Crystal	Space group	Case	Method	Remark	Result
amorphous InGaZnO4	-	O atom (bonded to 1 In, 1 Ga and 1 Zn; 1.78 Å from the defect) at interstitial H (charge +1; as a hydroxyl; nearest metals Zn at 2.3 Å, Ga at 2.4 Å, Zn at 2.8 Å, In at 3.0 Å and Ga at 3.1 Å)	LAK on r2SCAN geometries	such values missed their lab check; a learned potential made the glass; the structure isn't a minimum in HSE06; includes a lasting rearrangement of the glass	¹⁷O quadrupolar coupling constant C_Q 2.81 MHz
H3PO4-induced splitting of NbO(OH)2-ONbO(OH)2 (Nb2O5 model cluster) at its Nb–O bond under aqueous conditions	-	3 additional explicit water molecules, 1 M etchant, pathway in which the metal first binds the incoming group	r2SCAN-D4/SMD//B3LYP-D4	this method missed its lab check; includes the metal's uptake of water; the metal may hold too few waters; forms with a further bridge, which can be much lower, were left out	G(product complex) − G(separated reactants) at 25 °C -13.7 kJ mol⁻¹
fluorine-functionalized amorphous SiO2 at a coverage of 4.1 F/nm²	-	reaction MoCl5 → MoCl4* + Cl*, supercell area of 1.45 nm²	r2SCAN+rVV10	one patch of a glass that a learned potential made; the slab has a lower form	d_Cl-Si (new bond, product state) 2.03 Å
MoSi2	I4/mmm, tetragonal	isolated [001] nanowire with a diameter of 1.28 nm, made, 75 atoms per unit cell, composition Mo25Si50	RPBE on rescaled r2SCAN geometries	this method missed its lab check on elements' work functions	work function 4.17 eV